Computed values

[r²SCAN+rVV10] single Ag adatom at a close-packed step of fcc Co(100) (remark: this method missed its lab check on barriers): upper-terrace diffusion barrier (hopping) = 0.301 eV, hop barrier for an adatom attached at the step's foot, moving along the step = 0.171 eV, E_a for step descent by hopping (initial state at the upper step edge) = 0.530 eV, step-edge (Ehrlich–Schwoebel) barrier for interlayer hopping, descent saddle minus terrace saddle = 0.235 eV, activation energy for step descent via the exchange mechanism, starting at the upper edge = 0.892 eV, Ehrlich–Schwoebel barrier for exchange (step-descent saddle energy minus terrace saddle energy) = 0.596 eV